Computed values

Calculations on the Sb primary knock-on atom (PKA) in AlSb [#216] (one simulation of a primary knock-on atom with 4 bonds to aluminum, 0 K cell of 144 atoms, launched with 13.1 eV roughly 3° off [100] and 52° from head-on toward a bonded neighbor, launch line passing 2.0 Å from the aluminum atom 4.7 Å ahead) with r²SCAN molecular dynamics yield a number of vacant Al sites left of 0.00, a number of vacant Sb sites left of 1, a number of atoms left out of place (interstitial, shifted or on another element's site) of 2, a number of atoms that took a like atom's site of 0.00 and a final distance of the struck atom from its site of 5.3 Å.